Calculated properties

| Crystal | Symmetry | measured | Theory | Remark | Density [g/cc] |
|---|---|---|---|---|---|
| Ti₅Mg | P6̄m2 | - | r2SCAN | elastically unstable | 4.05 |
| Bi₁₆O₂₅ | I4̄2m | - | r2SCAN | - | 9.10 |
| AgPd2F5 | C2/m | - | r2SCAN | elastically unstable | 6.03 |
| InCo₄Zr | F4̄3m | - | r2SCAN | - | 8.75 |
| InMgLaSe₃ | Cmcm | - | r²SCAN+rVV10 | elastically unstable | 4.83 |
| Mo₄BiCs₅O₁₆ | C2/c | - | r2SCAN | - | 4.78 |
| C₆H₆O₆U | Pnnm | - | r²SCAN+rVV10 | - | 3.23 |
| M-Nb₂O₅ | - | density = 4.4 g/cm³ (M, X-ray density) | r2SCAN | - | 4.44 |
| Y2BiO5 | P21/c | - | r2SCAN | - | 7.07 |
| SrGa2Al2 | I4/mmm | - | r2SCAN | - | 4.29 |
| Zn₄Ag₂Mn | Cmmm | - | r2SCAN | - | 8.26 |
| IrGdGe | Pnma | - | r2SCAN | - | 12.3 |